a-SiO2 with 4.1 OH/nm², etch step (*O)SiF3 + HF(g) → *OH + SiF4(g) (HF breaking the last Si-O back bond; once the site has reacted with 2 HF), one Si at the site coordinated before the step to F at 1.56, 1.57 and 1.57 Å and O at 1.60 Å, 1.45 nm² simulation cell | rev-vdW-DF2//r2SCAN+rVV10 (remark: r2SCAN+rVV10 missed its lab check on barriers; a lower path may exist; one patch of a glass that a learned potential made; one site of one small amorphous model; the surface is metastable, as it has a lower form) | intrinsic activation energy (relative to the adsorbed reactant): 1.31 eV